Calculated properties

Crystal & Symmetry & System & Functional & Remark & Result \\
\hline
ordered AlAs$_{0.75}$Sb$_{0.25}$ & No. 24 & H$_{\mathrm{i}}^{×}$ center, supercell of 32 atoms & DFT-r2SCAN & - & calculated gap between filled and empty levels 0.000 eV \\
scandium copper oxide Sc$_6$Cu$_2$O & No. 14 & V$_{\mathrm{O}}^{×}$ center, supercell of 36 atoms & DFT-HSE06 & - & calculated gap between filled and empty levels 0.136 eV \\
SrTiSi$_2$O$_7$ & No. 63 & Mo$_{\mathrm{Ti}}$ center, site fraction 1/4 & DSH & - & calculated gap between filled and empty levels 4.886 eV \\
Ga$_5$AlNP$_5$ & No. 6 & V$_{\mathrm{P}}^{×}$ center (site 5 of 5), supercell of 24 atoms & DD-r2SCANH & - & calculated gap between filled and empty levels 0.000 eV \\
ZnMn2SnO6 & R3 & - & SCAN0 & - & calculated gap between filled and empty levels 2.200 eV; largest spin moment on one atom 4.502 μB \\
chalcopyrite zinc germanium diarsenide & No. 122 & Na$_{\mathrm{Ge}}$ center, 25% Na substitution & DFT-HSE06 & - & calculated gap between filled and empty levels 0.000 eV \\
wolframite-type scandium orthoniobate & No. 13 & Li$_{\mathrm{Nb}}$ center, site fraction 1/4 & DFT-r2SCAN & - & calculated gap between filled and empty levels 0.947 eV \\
rock salt stannous telluride & No. 225 & Nb$_{\mathrm{Sn}}$ center, site fraction 1/16 & DFT-HSE06 & doubtful: the moment doesn't fit the electron count, so bands are partly filled on this k-mesh & calculated gap between filled and empty levels 0.000 eV; net spin moment of the cell 2.749 μB; largest spin moment on one atom 2.276 μB \\
cinnabar-phase cadmium(II) telluride & - & Mo$_{\mathrm{Cd}}$ center, site fraction 1/12 & DFT-HSE06 & - & calculated gap between filled and empty levels 0.373 eV; net spin moment of the cell 2.004 μB; largest spin moment on one atom 1.890 μB \\
Hg$_2$ZnSTe$_2$ & No. 8 & As$_{\mathrm{Te}}$ center (site 2 of 4), 12.5% As substitution & DFT-HSE06 & - & calculated gap between filled and empty levels 0.000 eV \\
potassium chromium hydride K$_3$CrH$_6$ & No. 225 & Cr$_{\mathrm{i}}^{×}$ center, supercell of 40 atoms & DD-RSH-CAM & - & calculated gap between filled and empty levels 2.780 eV; net spin moment of the cell 18 μB; largest spin moment on one atom 4.058 μB \\
InAl$_2$NAs$_2$ & No. 119 & V$_{\mathrm{N}}^{×}$ center, supercell of 30 atoms & HLE16 & doubtful: the moment doesn't fit the electron count, so bands are partly filled on this k-mesh & calculated gap between filled and empty levels 0.000 eV \\
β-magnesium molybdate & No. 12 & Ni$_{\mathrm{Mo}}$ center (site 2 of 2), site fraction 1/4 & DFT-PBEsol & - & calculated gap between filled and empty levels 0.453 eV \\
CsCl-type BeTi & - & V$_{\mathrm{Be}}^{×}$ center, supercell of 64 atoms & DFT-HSE06 & - & calculated gap between filled and empty levels 0.000 eV \\
β-Ge3N4 & P63/m & As substituting for N (site 2 of 2), 1 in 24 & DD-r2SCANH & - & calculated gap between filled and empty levels 2.399 eV \\
ordered W$_{0.5}$Mo$_{0.5}$S$_{1.25}$Te$_{0.75}$ & No. 156 & Sc$_{\mathrm{W}}$ center (next to 6 S), site fraction 1/6 & HSEsol & - & calculated gap between filled and empty levels 0.000 eV \\
SnGe9Si2 & Cm & As substituting for Ge (site 4 of 9), 1 in 27 & DFT-r2SCAN & - & calculated gap between filled and empty levels 0.000 eV \\
ordered MoS$_{0.5}$SeTe$_{0.5}$ & No. 156 & Cl$_{\mathrm{Se}}$ center (site 1 of 2), 25% Cl substitution & DFT (LDA) & - & calculated gap between filled and empty levels 0.000 eV \\
aluminium orthovanadate (AlVO$_4$) & No. 13 & Mg$_{\mathrm{Al}}$ center, site fraction 1/4 & DFT (LDA) & - & calculated gap between filled and empty levels 0.283 eV \\
LiAlP$_2$S$_6$ & - & Te$_{\mathrm{P}}$ center in a sheet, site fraction 1/8 & MS0 & - & calculated gap between filled and empty levels 0.918 eV \\
cadmium mercury telluride CdHg$_6$Te$_7$ & No. 1 & Hg$_{\mathrm{i}}^{×}$ center, supercell of 28 atoms & PBEsol+D3(BJ) & - & calculated gap between filled and empty levels 0.015 eV \\
copper selenophosphate (Cu$_3$PSe$_4$) & No. 31 & Pd$_{\mathrm{Cu}}$ center (site 1 of 2), site fraction 1/12 & vdW-DF3-opt1 & - & calculated gap between filled and empty levels 0.000 eV \\
GaB2P2Sb & P3m1 & neutral Sb-on-B antisite (next to 3 P and 1 Sb), 24-atom cell & DFT-HSE06 & - & calculated gap between filled and empty levels 0.000 eV \\
cadmium aluminum bismuth oxide Cd$_2$AlBiO$_6$ & No. 146 & In$_{\mathrm{Cd}}$ center (site 2 of 2), site fraction 1/8 & DFT-HSE06 & - & calculated gap between filled and empty levels 0.000 eV \\
yttrium zinc phosphide YZn$_3$P$_3$ & No. 194 & V$_{\mathrm{Y}}^{×}$ center, supercell of 42 atoms & WC & - & calculated gap between filled and empty levels 0.000 eV \\
tin germanide SnGe$_6$ & No. 2 & Si$_{\mathrm{Sn}}$ center, site fraction 1/4 & SG4 & - & calculated gap between filled and empty levels 0.000 eV \\
Li$_2$CdGeO$_4$ & No. 31 & Bi$_{\mathrm{Ge}}$ center, site fraction 1/4 & revPBE0 & - & calculated gap between filled and empty levels 1.887 eV; net spin moment of the cell 1 μB; largest spin moment on one atom 0.210 μB \\
Bi$_2$In$_3$SbTe$_9$ & - & V$_{\mathrm{Bi}}^{×}$ center in a sheet, supercell of 30 atoms & DFT-PBEsol & - & calculated gap between filled and empty levels 0.000 eV \\
hafnium molybdenum oxide HfMoO$_4$ & No. 141 & Sb$_{\mathrm{Mo}}$ center, site fraction 1/4 & r2SCAN0 & - & calculated gap between filled and empty levels 1.692 eV; net spin moment of the cell 5 μB; largest spin moment on one atom 1.478 μB \\
BaGeOsO6 & P312 & neutral Cu interstitial, 27-atom cell & r2SCAN+D3(BJ) & - & calculated gap between filled and empty levels 0.156 eV \\
delafossite silver indium oxide & - & Hf$_{\mathrm{Ag}}$ center, site fraction 1/7 & SOGGA11 & - & calculated gap between filled and empty levels 0.000 eV \\
PtCuPS2 & Cmc21 & neutral S vacancy (next to 2 Cu and 2 Pt), 30-atom cell & DFT-PBEsol & - & calculated gap between filled and empty levels 0.000 eV \\